HSE06 predicts that the C–C complex (C(i)–C(i)) in 4H-carborundum in P63mc (4H polytype, charge state +1, S = 1/2, approximately Cs symmetry) has a net spin on all the C atoms of 0.79 electrons and a net spin on all the Si atoms of 0.21 electrons.
HSE06 gives the C–C complex (CO–CO) in quartz (silicon dioxide) in P3221 (spin-1/2 center with charge -1 and roughly C1 symmetry) a net spin on all the C atoms of 0.75 electrons, a net spin on all the O atoms of 0.11 electrons and a net spin on all the Si atoms of 0.14 electrons.
r²SCAN on HSE06 geometries predicts that Mg at a substitutional site (MgC) in C (carbon) in Fd-3m (S = 1/2 center, net charge -1, symmetry ~C3v) has a net spin on all the C atoms of 0.94 electrons and a net spin on all the Mg atoms of 0.06 electrons.
PBEsol on HSE06 geometries predicts that the Ga–C complex (Ga(Si)–C(i)) in diamond cubic elemental silicon in Fd-3m (defect charge 0, electron spin 1/2, point symmetry close to C_2v) has a net spin on all the C atoms of 0.44 electrons, a net spin on all the Ga atoms of 0.00 electrons and a net spin on all the Si atoms of 0.56 electrons.